NaAlSiSe4 [I-4] by r2SCAN+D3(BJ)+SOC → hole mass (harmonic mean over directions) 1.159 m_e